With GGA-PBEsol, we obtain for GaAl<sub>2</sub>N<sub>3</sub> [P-3m1] a lowest optical phonon at the zone centre (negative if imaginary) of 168.2 cm⁻¹, a mean lattice thermal conductivity at 300 K of 19.62 W/(m K), a lattice thermal conductivity along the c axis at 300 K of 17.07 W/(m K) and a mean lattice thermal conductivity at 300 K with a single isotope of each element of 19.74 W/(m K). With PET-OMat-S (machine-learned potential), we obtain for HfRu2Ga [P4/mmm] a lowest optical phonon at the zone centre (negative if imaginary) of 107.7 cm⁻¹. Calculations on V<sub>2</sub>CuGa [P4/mmm] with HSE yield a lowest optical phonon at the zone centre (negative if imaginary) of 189.5 cm⁻¹. Calculations on CdCN<sub>2</sub> (cadmium cyanamide) [R-3m] with DFT-LDA yield a lowest optical phonon at the zone centre (negative if imaginary) of 202.2 cm⁻¹, a mean electronic relative permittivity of 4.709, a long-wavelength refractive index (mean over directions) of 2.170 and a birefringence (extraordinary less ordinary index) of 0.755. With MACE-MPA-0 (machine-learned potential), we obtain for YScAl<sub>2</sub>N<sub>4</sub> [C2/m] a lowest optical phonon at the zone centre (negative if imaginary) of 167.5 cm⁻¹. Calculations on Al2PAsO8 [Cmmm] with r²SCAN yield a lowest optical phonon at the zone centre (negative if imaginary) of 192.3 cm⁻¹. With GGA-PBEsol, we obtain for CoPS [Pmn21] a lowest optical phonon at the zone centre (negative if imaginary) of 197.8 cm⁻¹. With GGA-PBEsol, we obtain for Hf<sub>4</sub>AlN<sub>2</sub>Te [P-6m2] a lowest optical phonon at the zone centre (negative if imaginary) of 60.14 cm⁻¹, a resistivity from phonons at 300 K (in the basal plane) of 24.50 μΩ cm, a resistivity from phonons at 300 K (along c) of 76.49 μΩ cm, an electron-phonon coupling constant λ of 0.404 and an electrons' mean free path at 300 K of 5.807 nm.